Computed values

## RuNbSr₂O₆ in No. 87
PBE results
magnetic moment per atom: 0.1 μB/atom

## Ga6P3As2Sb in Cm
PBEsol results
E_form: -0.3 eV/atom

## Al₂Ga₂AsP₃ in No. 42, +2% [010] uniaxial strain, lateral dimensions fixed
PBE+D4 results
remark: doubtful
effective mass of electrons: 0.19 m_0

## Al₂PCl₂Br in No. 10
rev-vdW-DF2 results
calculated bandgap energy: 1.9 eV

## VNBr, nanosheet
PBE results
remark: doubtful
vacuum work function: 5.3 eV

## Hg₅S₃Se₂ in No. 160
Stillinger-Weber (force field) results
elastic stiffness constant C44: 19.67 GPa

## Ni3AgCu2Bi2 in Pmm2
PET-OMat-S (machine-learned potential) results
E_form: 0.2 eV/atom

## MgCdPb2O4 in Pm
r2SCAN results
mean distance between the lead site and the 4 closest atoms: 2.508 Å